First-principles data

Calculations on CaAu2Sn in P63/mmc, hexagonal with DFT (r2SCAN) yield a volume-normalised absorption cross-section of a small spherical particle in water over 400–700 nm of 26 μm²/μm³ and a volume-normalised absorption cross-section of a small spherical particle in water over 700–1350 nm of 4.2 μm²/μm³.

Calculations on RbAg3Cd(CN)6 in P312, trigonal with DFT (r2SCAN) yield a calculated lowest direct bandgap of 2.90 eV.

With r2SCAN+U, we obtain for HfV2O6 in Cm, monoclinic a Hf-site Vzz of 30.2 ×10²¹ V/m², a Hf-site field-gradient asymmetry parameter of 0.26, a magnitude of the Hf quadrupole coupling constant of 2460 MHz and a highest Hf NQR frequency of 523 MHz.

With r2SCAN+rVV10, we obtain for BaSr2S3 in P-3m1 a mean Bader atomic volume of barium of 26.8 Å3, a mean Bader atomic volume of strontium of 19.2 Å3 and a mean Bader atomic volume of sulfur of 36.2 Å3.

With DFT (r2SCAN), we obtain for Ag4Se in I4/m an ε2^inter(0.5 eV) of 25, an ε2^inter(0.75 eV) of 28, an ε2^inter(1 eV) of 27, an ε2^inter(1.25 eV) of 21, an ε2^inter(1.5 eV) of 17 and an ε2^inter(2 eV) of 14.

Calculations on Pd7BiP2 in I4/mmm with DFT (r2SCAN) yield a Pd 4d partial density of states at the Fermi level per eV per Pd atom of 0.37, a Bi 6s partial density of states at the Fermi level per eV per Bi atom of 0.12, a Bi 6p partial density of states at the Fermi level per eV per Bi atom of 0.51 and a P 3p partial density of states at the Fermi level per eV per P atom of 0.51.

With DFT (r2SCAN), we obtain for Zn6Ga2Al in C2/m a volume-normalised absorption cross-section of a small spherical particle in water over 400–700 nm of 5.8 μm²/μm³ and a volume-normalised absorption cross-section of a small spherical particle in water over 700–1350 nm of 2.1 μm²/μm³.

Calculations on CsAg2P2Se6 in P-1, triclinic with r2SCAN+rVV10 yield a plasma energy ħω_p of 1.50 eV, an rms electron group velocity at EF of 2.09 ×10⁵ m/s, a bulk resistivity × electron mean free path of 49.1 ×10⁻¹⁶ Ω m², a smallest principal plasma frequency of 0.65 eV, a maximum plasma frequency of 2.14 eV and a resistivity × MFP along the best axis of 26.3 ×10⁻¹⁶ Ω m².

With r2SCAN+rVV10, we obtain for SmBr3 in Cmcm, orthorhombic a hole mass parallel to the c-axis of 0.42 m_e, a hole effective mass along the b axis of 2.7 m_e and an a-axis hole effective mass of 3.9 m_e.

Calculations on C17H22O5S in P1 with hybrid DFT (HSE06) yield a calculated energy gap of 4.6 eV.

With DFT (r2SCAN), we obtain for AgPbScF6 in P-31c, trigonal a cell volume per atom of 17 Å³ per atom.

With DFT (r2SCAN), we obtain for Sc2Co3Pd in P63/mmc a magnetic moment of 0.5 μB per atom.

Calculations on Hf4ZrFe5 in P4/mmm with DFT (r2SCAN) yield a Fermi-level DOS including spin-orbit effects of 0.34 per eV per atom and a cohesive energy including spin-orbit coupling of 5.39 eV/atom.

With DFT (r2SCAN), we obtain for Zr4C2BiP in P-6m2 a plasma energy ħω_p of 3.52 eV, an rms electron group velocity at EF of 4.13 ×10⁵ m/s, a bulk resistivity × electron mean free path of 18.1 ×10⁻¹⁶ Ω m², a smallest principal plasma frequency of 1.46 eV, a maximum plasma frequency of 4.19 eV and a resistivity × MFP along the best axis of 13.1 ×10⁻¹⁶ Ω m².

With r2SCAN+U+rVV10, we obtain for K2TlCuCl5 in P4/mmm, tetragonal a magnetic moment of 0.0 μB per atom.

With r2SCAN+rVV10, we obtain for Ca2AuAs in Amm2, orthorhombic a cell volume per atom of 24 Å³ per atom.